Simulation summary

We ran DFT-HSE06 on Cd3ZnTe4 (space group Amm2) (+3% uniaxial strain along [100]) and found that its V/N is 34.1 Å³/atom.
We ran AM05 on Rh6CuNiAl4 intermetallic (space group I4/mmm, No. 139) (-2.25% biaxial strain in the (100) plane) and found that its magnetic moment is 0.13 μ_B/atom.
We ran DFT-PBEsol on BaHgAsH (space group P4/nmm, No. 129) (-1% biaxial strain in the (001) plane) and found that its V/N is 21.6 Å³/atom.
We ran DFT (LDA) on Zn3AsBrCl2 (space group Pm, No. 6) and found that its hole effective mass (harmonic mean over directions) is 0.273 mₑ.
When CaAg2 intermetallic (space group Imma, No. 74) is calculated with DFT-r2SCAN, the electronic density of states near the Fermi level (within about 0.2 eV) is 0.363 states/eV per atom, the isotropically averaged Drude plasma energy is 5.243 eV and the product of resistivity and electron mean free path, averaged over directions is 15.34 10⁻¹⁶ Ω m².
We ran DFT-r2SCAN on ordered Cs0.5Rb0.5KAuP (space group Pm, No. 6) and found that its average electron effective mass is 0.35 mₑ.
We ran DFT-PBEsol on ordered Mg0.5Zn0.5Se (space group R3m, No. 160) and found that its average electron effective mass is 0.12 mₑ.
We ran DFT-r2SCAN on PtZnSi4N4 (space group P42/mcm) and found that its V/N is 29.0 Å³/atom.
When Cd3Zn2STe4 (space group Cm) (-1.2% biaxial strain in the (010) plane) is calculated with PET-MAD-S 1.6 (machine-learned potential), the V/N is 29.9 Å³/atom.
When Ag3PdNi intermetallic (space group P2/m, No. 10) (at 16 GPa) is calculated with DFT (LDA) (remark: doubtful), the maximum local spin moment is 0.000 μB.
We ran AM05 on VRuIr6 (space group P4/mmm) and found that its V/N is 13.7 Å³/atom.
When Sr2HgO3 (strontium mercury oxide) (space group I4/mmm, No. 139) is calculated with DFT-PBEsol, the hole effective mass (harmonic mean over directions) is 0.704 mₑ, the isotropic shear modulus μ (Hill approximation) is 47.27 GPa, the aggregate Young's modulus Y (VRH) is 122.1 GPa, the single-crystal elastic constant C11 is 152.3 GPa, the single-crystal elastic constant C12 is 64.91 GPa and the single-crystal elastic constant C13 is 66.59 GPa.
We ran DFT-r2SCAN on Ba2ScBiO6 (barium scandium bismuth oxide) (space group R-3, No. 148) (-1% biaxial strain in the (0001) plane) (remark: doubtful) and found that its V/N is 14.6 Å³/atom.
We ran DFT-PBEsol on Ti4CuGa intermetallic (space group I422, No. 97) (remark: doubtful) and found that its ρph(300 K) in the ab plane is 187.9 micro-ohm cm, its phonon resistivity ρph parallel to c at T = 300 K is 72.43 micro-ohm cm, its electron-phonon interaction constant lambda is 0.689 and its mean free path of electrons at 300 K is 1.414 nm.
When Zr2AuAg (space group P4mm) is calculated with WC, the V/N is 19.4 Å³/atom.
We ran GAM on Ta2V3 intermetallic (space group Fmmm, No. 69) (at 4 GPa) and found that its electronic density of states near the Fermi level (within about 0.2 eV) is 1.523 states/eV per atom.
When TiTaMo2O6 (titanium tantalum molybdenum oxide) (space group R3, No. 146) is calculated with DFT-r2SCAN, the density ρ is 7.946 g/cc, the average nearest-neighbour interatomic distance is 2.047 Å, the a-axis length is 4.840 Å, the c lattice constant is 15.97 Å and the mean Ta-site bond distance (CN = 6) is 2.102 Å.
We ran LAK on HfCu6Ga intermetallic (space group P4/mmm, No. 123) and found that its electronic density of states near the Fermi level (within about 0.2 eV) is 0.467 states/eV per atom.
We ran HSE06+D3 on SiCl3 (space group R-3, No. 148) and found that its computed band gap Eg is 6.40 eV.
We ran r²SCAN-L on ZrTa3Nb4 (space group P4/mmm) and found that its electronic density of states near the Fermi level (within about 0.2 eV) is 1.637 states/eV per atom.
We ran PET-OMat-S (machine-learned potential) on TiFeNiAl intermetallic (space group F-43m, No. 216) (+4.5% biaxial strain in the (001) plane, other dimensions held) (remark: without LO-TO splitting) and found that its top zone-centre optical mode is 305 cm-1.
We ran rev-vdW-DF2 on AsTeCl (space group P63mc, No. 186) (on the lattice of AsSeCl) and found that its average nearest-neighbour interatomic distance is 2.740 Å and its mean Te-site bond distance (CN = 3) is 2.725 Å.
When Ga2AlN3 (gallium aluminum nitride) (space group P3m1, No. 156) is calculated with DFT-PBEsol, the V/N is 11.1 Å³/atom.
When BaHN (space group I4mm, No. 107) is calculated with DFT-r2SCAN, the V/N is 17.4 Å³/atom.
We ran r²SCAN+rVV10 on OsTlOCl4 (space group C2/m, No. 12) and found that its V/N is 21.5 Å³/atom.
When Al4SiO8 (space group C2/m, No. 12) is calculated with DFT-r2SCAN, the a-axis length is 11.78 Å, the unit cell dimension b is 2.854 Å, the c lattice constant is 9.036 Å, the density ρ is 3.548 g/cc, the average nearest-neighbour interatomic distance is 1.762 Å and the conventional unit-cell parameter β is 125.6 deg. When Al4SiO8 (mullite, Pbam) is measured, the density is 3.096 g/cm³ (single crystal, 298 K).
We ran BLYP on LuAuTe2 (lutetium gold telluride) (space group R-3m, No. 166) and found that its formation energy per atom is -0.82 eV/atom.
When BeSeO4 (beryllium selenate) (space group I-4, No. 82) is calculated with MACE-MPA-0 (machine-learned potential), the isotropic shear modulus μ (Hill approximation) is 28.98 GPa, the aggregate Young's modulus Y (VRH) is 67.52 GPa, the single-crystal elastic constant C11 is 78.12 GPa, the single-crystal elastic constant C12 is -11.76 GPa, the single-crystal elastic constant C13 is 27.17 GPa and the single-crystal elastic constant C33 is 70.94 GPa.
We ran DFT-r2SCAN on ordered Cs0.5RbNa1.5Bi (space group R-3m, No. 166) and found that its V/N is 45.6 Å³/atom.
We ran HSE06+D3(BJ) on InAlS3 (indium aluminum sulfide) (space group C2/m, No. 12) and found that its wavenumber of the lowest-lying optical phonon at the Brillouin zone centre (negative if imaginary) is 52.41 cm-1.
We ran DFT (LDA) on BaRaZrSnO6 (space group F-43m, No. 216) and found that its static dielectric constant ε0 is 24.9.
When InAl2P3 (indium aluminum phosphide) (space group P3m1, No. 156) (at 2 GPa) is calculated with DFT-r2SCAN, the wavenumber of the lowest-lying optical phonon at the Brillouin zone centre (negative if imaginary) is 67.08 cm-1, the directionally averaged lattice thermal conductivity κL at 300 K is 37.75 W/mK, the phonon thermal conductivity perpendicular to the c-axis at 300 K is 45.85 W/mK, the κph ∥ c at 300 K is 21.56 W/mK and the mean phonon thermal conductivity κph at 300 K, excluding phonon-isotope scattering is 37.84 W/mK.